Calculated properties

We ran r²SCAN ΔSCF on r²SCAN+rVV10 geometries on an O atom (bonded to H and C, and to Ti of the surface) of intact adsorbed acetylacetone (enol) on bare C54-TiSi2(001) (coverage 0.64 per nm²) (remark: its lab check passed, but had no case like this; the thin slab distorts; the surface is metastable, as it has a lower form) and found that its Fermi-referenced O 1s XPS binding energy calibrated to a single measured peak is 533.28 eV.
We ran hybrid DFT (HSE06) on a Si dangling bond (backed by three Si, a centre of the Pb family) near the interface of SiO2 on Si(111) (at a depth of 0.8 Å in the Si from interface 2) (remark: one site in one model; this method failed its lab check) and found that its energy of the +1/0 charge transition level above the valence-band maximum of silicon is 0.09 eV, its (+1/0) charge transition level below the CBM of Si is 1.03 eV, its (+1/0) charge transition level above the VBM of amorphous SiO2 is 3.74 eV, its E_CBM(a-SiO2) − ε(+1/0) is 3.73 eV, its energy of the 0/-1 charge transition level above the valence-band maximum of silicon is 0.96 eV and its (0/-1) charge transition level below the CBM of Si is 0.17 eV.